Computed values

We ran r2SCAN on the tetragonal ZrAu2(110) surface (I4/mmm) (outermost layer ZrAu2, subsurface ZrAu2) and found that its outward relaxation of surface Zr atoms relative to the slab center is -0.01 Å and its outward relaxation of surface Au atoms relative to the slab center is 0.01 Å.

We ran r2SCAN+rVV10 on the orthorhombic SmBr3(021) surface (Cmcm) (outermost layer Br, subsurface Sm) and found that its outward relaxation of surface Br atoms relative to the slab center is -0.03 Å.

We ran r2SCAN on the rhombohedral Zn3InAlO6(11-20) surface (R3m) (outermost layer Zn3InAlO6, subsurface Zn3InAlO6) and found that its outward relaxation of surface Zn atoms relative to the slab center is -0.23 Å, its outward relaxation of surface In atoms relative to the slab center is -0.04 Å and its outward relaxation of surface Al atoms relative to the slab center is -0.25 Å.

When the (010) surface of LaIr2Si (Cmcm) (ending in Ir over La) is calculated with r2SCAN, the outward relaxation of surface Ir atoms relative to the slab center is -0.18 Å.

When the (10-1) surface of NiPt3Si4 (P21/m) (ending in PtSi over Ni) is calculated with r2SCAN, the outward relaxation of surface Si atoms relative to the slab center is -0.06 Å and the outward relaxation of surface Pt atoms relative to the slab center is -0.11 Å.

When the hexagonal La3BeVS7(11-20) surface (P63) (outermost layer La, subsurface LaS2) is calculated with r2SCAN, the outward relaxation of surface La atoms relative to the slab center is -0.44 Å.

When the trigonal BaCaAg2Sb2(0001) surface (P-3m1) (outermost layer half a plane of Ca, subsurface Ag) is calculated with r2SCAN+rVV10, the outward relaxation of surface Ca atoms relative to the slab center is -0.43 Å.

We ran r2SCAN on the orthorhombic CaO2(100) surface (Pna21) (outermost layer O, subsurface Ca) and found that its outward relaxation of surface O atoms relative to the slab center is -0.96 Å.

We ran r2SCAN on the trigonal BiGaTeO6(0001) surface (P312) (outermost layer half a plane of Bi, subsurface 3 O) and found that its outward relaxation of surface Bi atoms relative to the slab center is -0.39 Å.

We ran r2SCAN on the (001) surface of UNCl (P4/nmm) (ending in Cl over U) and found that its outward relaxation of surface Cl atoms relative to the slab center is 0.07 Å.

We ran r2SCAN on the monoclinic BaMo2TeO9(001) surface (P21) (outermost layer Ba, subsurface O) and found that its outward relaxation of surface Ba atoms relative to the slab center is -0.41 Å.

We ran r2SCAN on the (001) surface of URh2Ge2 (I4/mmm) (ending in half a plane of U over Ge) and found that its outward relaxation of surface U atoms relative to the slab center is -0.48 Å.